Simulation summary

We ran r2SCAN+SOC on cubic HfFe5 (F-43m) (external pressure of 2.5 GPa) and found that its net moment is 1.95 μB/atom.
We ran HISS on Ni3Sn-type Ti3In and found that its calculated band gap is 0.00 eV.
We ran LDA on chalcopyrite cadmium tin arsenide (under biaxial strain of -0.8% in the (110) plane) and found that its calculated band gap is 0.00 eV. In experiments on unstrained CdSnAs2 (chalcopyrite, I-42d), the band gap is 0.26 eV (0 K).
When LaAg3In2 (Cmmm) is calculated with LAK (remark: doubtful: it includes the strain energy of another functional's geometry), the energy of formation is -0.24 eV/atom.